First-principles data

* HfN in Fm-3m, Nb_Hf defect, rich limits set by the pure elements or spontaneous vacancies, ignoring other compounds: PBEsol on r2SCAN geometries (remark: not checked against measurements) Nb impurity formation energy in the Hf-rich limit, referenced to bulk Nb 0.93 eV, Nb impurity formation energy in the N-rich limit, referenced to bulk Nb -0.97 eV
* amorphous In-Zn oxide (In:Zn = 5:1), O atom (bonded to 1 In and 3 Zn; 2.56 Å from the defect) at an O vacancy with one H 2.8 Å away (charge -1; as H on metal; the missing O was bonded to 2 In and 1 Zn; the metals nearest to the vacant site are In at 1.8 Å, Zn at 1.9 Å, In at 2.5 Å, Zn at 2.7 Å and In at 3.6 Å): LAK on r2SCAN geometries (remark: such values missed their lab check; a learned potential made the glass; it may ionize in a larger cell; metals trap two of the electrons, and in HSE06 such forms are almost never as stable as charge +1) C_Q(¹⁷O) 0.80 MHz
* amorphous InGaZnO4 (a-InGaZnO4), O atom (bonded to 2 In and 2 Zn; 3.50 Å from the defect) at an O vacancy (charge +2; the missing O was bonded to 1 In, 1 Ga and 2 Zn; nearest metals Zn at 1.9 Å, Ga at 2.0 Å, Zn at 2.4 Å, In at 2.5 Å and Ga at 3.2 Å): LAK on r2SCAN geometries (remark: such values missed their lab check; a learned potential made the glass) C_Q(¹⁷O) 3.77 MHz
* CH3CH2OH* → CH3CH2O* + H* on Ru(0001) precovered with 2.0 CH2CHCHCH2/nm², 1.02 nm² cell: RPBE//rev-vdW-DF2 (remark: not checked against measurements) energy of reaction with all species adsorbed separately -0.49 eV
* planar-constrained hexagonal h-ZnO doped with Ge on 2.08% of cation sites and charge-balanced by 2.08% cation vacancies, stress-free, one quasi-random Zn46GeO48 cell: DFT (LDA) (remark: not checked against measurements) energy referenced to the wurtzite polymorph 106.1 meV per formula unit
* 4H-SiC in P63mc, Be on C's site, 4H polytype, charge -2, on the C site with 4 Si at 1.89 Å, atom: Be with 4 Si at 1.95 Å, part of the defect: DFT-r2SCAN (remark: metastable, as the same atoms form a lower defect) Be Bader charge q (ground state) 1.30 e
* isolated Ni(ads) at step B (triangular microfacet) of Cu(111): r2SCAN+rVV10 (remark: this method missed its lab check on metal adatoms) E_ad at the lower side of the step edge (isolated-atom reference, negative = stable) -3.903 eV
* a single Zn adatom on monolayer MoSe2: rev-vdW-DF2 (remark: the same calculation in r2SCAN+rVV10 missed its lab check on metal adatoms) ΔE_ads from the free atom (negative = exothermic) -0.160 eV
* Ru in fcc Ir (at the Σ3 (111)[1-10] coherent twin STGB), substituting for Ir, 1.3 solute atoms per nm²: PBEsol + SOC + Landauer transport (remark: the same calculation in r2SCAN missed its lab check on pure metals' clean boundaries; the solute hardly binds there; the solute's site lies off the boundary plane; may not be converged) Δγ_GB (specific resistance change from the clean GB) 0.006 fΩ m², RA 0.143 fΩ m², R̄ 20.6 %, G/A (Landauer) 1.439 ×10¹⁵ S/m²
* an extra Au atom in organosilicate glass (SiCOH) with CH2 as a quarter of its bridges, charge -1, Fermi level at mid-gap, mean over cells' lowest sites: DD-PBE0 on r2SCAN geometries (remark: not checked against measurements; the glass is a bond-switching model) incorporation energy relative to an isolated Au atom 0.27 eV
* amorphous oxide of Ga and Zn in the atomic ratio 1:1, Zn atom (bonded to 5 O; to 6 O without the defect; 3.68 Å from the defect) at interstitial H (charge -1; as H on metal; nearest metals Zn at 1.7 Å, Zn at 1.7 Å, Ga at 2.6 Å, Ga at 3.0 Å and Zn at 3.4 Å): HSE06 on r2SCAN geometries (remark: such values missed their lab check; a learned potential made the glass; the structure isn't a minimum in HSE06; usually not the lowest form at this charge) ⁶⁷Zn quadrupole coupling constant (C_Q) -32.1 MHz
* substitutional Sn on an Ga site near the amorphous HfO2/amorphous InGa3Zn2O8 interface, 1.2 Å into the amorphous InGa3Zn2O8 from interface 1: TASK (remark: one site in one model; one charge is only metastable; the glass itself may hold the carrier; includes a wider rearrangement of the stack; the same calculation in HSE06 missed its lab check) (+1/-1) charge transition level above the a-InGa3Zn2O8 VBM 3.33 eV
* monoclinic HfO2, (Sn_Hf + C_O) complex, charge -1, spin 1/2, on the O site with 4 Hf at a mean 2.20 Å, about C1 symmetry, nucleus: Hf with 6 O at 2.06 to 2.27 Å and 1 C at 2.28 Å, 2.28 Å from the atom with the most spin: DD-PBE0 on HSE06 geometries (remark: this charge is never the stable one) atomic spin population (Voronoi partitioning) -0.001 electrons
* cleavage of the Al–N bond by aqueous OH⁻ in the Al(OH)F(H2O)-NHAl(OH)2(H2O) cluster model of AlN, 3 further explicit waters, etchant at 1 mol/L, hydrolysis: ωB97M-V/C-PCM//B3LYP-D4 (remark: this method missed its lab check; includes the metal's uptake of water; the metal may hold too few waters; forms with a further bridge, which can be much lower, were left out) G_rel of the reactant complex (RC) at 25 °C, with the infinitely separated reactants set to zero -68.5 kJ/mol, ΔG_TS relative to the free reactants for Al–N bond scission at 25 °C -33.6 kJ/mol, Gibbs energy ΔG of the post-reactive complex relative to the reactants at infinite separation (25 °C) -115.5 kJ/mol
* initially bare Ge(100), with buckled dimers (p(2×2)), after adsorbing 9.4 I per nm², removal of one surface atom as GeI2(g), 1.28 nm² cell: RPBE//r2SCAN+rVV10 (remark: not checked against measurements; a rebuilt layer, which a real surface needn't reach; an upper bound) ΔE_rem (minimum over sites found, any ligands supplied by the surface) 0.13 eV
* bare Pd(111), ordered monolayer of the phosphonic acid C8H19O3P (R-PO(OH)2 → RPO3H* + ½ H2, R = octyl): r2SCAN+rVV10 on rev-vdW-DF2 geometries (remark: this kind of calculation missed its lab check; r2SCAN+rVV10's magnetism here may be an artefact; at one density or more, without spin, though the layer may be magnetic) surface coverage that minimizes the energy per molecule (out of 3.81, 4.36 and 5.09) 3.81 molecules/nm²
* Ta2C in P-3m1, dissolved Nb, rich limits set by the pure elements or spontaneous vacancies, ignoring other compounds: optB86b-vdW on r2SCAN geometries (remark: the same calculation in r2SCAN missed its lab check) activation energy for Ta-vacancy-mediated diffusion at equilibrium under Ta-rich conditions, referenced to the most stable site 8.46 eV, equilibrium E_a for Ta-vacancy-assisted diffusion from the ground-state site, C-rich 7.46 eV
* MoCl5* → MoCl4* + Cl* on the Mo/Si-terminated (110) surface of tetragonal MoSi2: optB88-vdW//rev-vdW-DF2 (remark: this method puts whole depositions too far uphill) energy of reaction with all species adsorbed separately -0.55 eV
* single cobalt adatom on Al(111) whose surface layer is a quarter Ga: transition-state theory on RPBE with r2SCAN+rVV10's prefactor (remark: not checked against measurements; the adatom is metastable, as it's lower once it enters or rearranges the surface; functionals disagree on its spin; the added element's arrangement is assumed; the prefactor is assumed, and may be tenfold off; only a scale, as the barrier is under 3 kT) atomic exchange rate per path, adatom with surface atom, at 400 °C 2.9e+11 s⁻¹
* GaN, (H_i + Li_Ga) complex, charge 0, spin 1/2, about Cs symmetry, nucleus: N with 4 Ga at 1.94 to 1.96 Å, 3.0 Å from the atom with the most spin, mean of 2 alike: PBEsol on HSE06 geometries isotropic ¹⁴N hfcc 2.27 MHz, ¹⁴N anisotropic hyperfine constant b (A∥ = a + 2b) 2.73 MHz, ¹⁴N NQCC 0.23 MHz, atomic spin population (Voronoi partitioning) 0.052 electrons
* beta-Ga2O3 in C2/m, Ni_i defect, charge +2, 2 unpaired electrons: r2SCAN + T-matrix (remark: not checked against measurements; the defect's scattering is probably a little low; a charged defect's resonance can depend on the cell's size; leaves out scattering by the defect's spin or reorientation) f_res,min from the phonon scattering phase shifts, sharp or broad resonance 2.7 THz
* hexagonal La2O3 in P-3m1, Sb on La's site, charge -1, spin 1/2, about Cs symmetry, nucleus: La with 7 O at 2.36 to 2.79 Å, 3.48 Å from the atom with the most spin, mean of 2 alike: r2SCAN on HSE06 geometries (remark: this charge is never the stable one; the isotropic part lacks core polarization) isotropic hyperfine constant a_iso of ¹³⁹La 8.00 MHz, b(¹³⁹La) (A∥ = a_iso + 2b) 4.82 MHz
* bond-breaking step N2O* → N2* + O* on oxygen-precovered molybdenum (110), 10.7 O nm⁻², 1.12 nm² cell: harmonic transition-state theory on r2SCAN+rVV10//rev-vdW-DF2 (remark: the same calculation in rev-vdW-DF2 missed its lab check on clean surfaces' barriers; the layer rearranges into a higher form than its reference, and a lower one may exist; an adsorbed state may be short-lived; it may split as it lands; the layer has a lower arrangement that the search missed) log10 k_f(200 °C) in s⁻¹ 11.6, log10 k_f(300 °C) in s⁻¹ 11.9, log10 k_f(400 °C) in s⁻¹ 12.1
* WSi2 in I4/mmm, Hf_Si defect, rich limits set by the pure elements or spontaneous vacancies, ignoring other compounds: RPBE on r2SCAN geometries (remark: not checked against measurements; may not be converged with the cell's size) Hf impurity formation energy in the W-rich limit, referenced to bulk Hf 1.48 eV, Hf impurity formation energy in the Si-rich limit, referenced to bulk Hf 1.93 eV